First-principles data

| formula | space group | method | result |
|---|---|---|---|
| monoclinic LiMgSc8Cu2Zn4 | P2/m | N12 | calculated electronic band gap 0.00 eV |
| tetragonal lithium magnesium cadmium arsenide (Li2MgCdAs2) | P-4m2 | MACE-MPA-0+D3(BJ) (machine-learned potential) | E_form -0.61 eV/atom |